DFT results

NbTe2 [Fmm2] | r²SCAN+rVV10 | net magnetization: 0.29 μB per atom
HfCo3B [Pm-3m] | r2SCAN | net magnetization: 0.00 μB per atom